DFT results

crystal  system  theory  remark  unit-cell edge length a [Å]  unit-cell edge length b [Å]  c-axis length [Å]  cell volume per formula unit [Å3]  maximum lattice angle deviation from 90° [deg]
anatase polymorph of TiO₂ with 1 O-site vacancy and substitution of 1 Ti by Sr per 8 formula units  relaxed to zero stress, lowest-energy configuration sampled, SG P1, axes as in ideal anatase, a ≤ b  DFT (PBEsol)  not checked against measurements; the anatase cell is probably only metastable; the anatase cell is partly reconstructed  3.610  3.819  10.462  35.73  5.9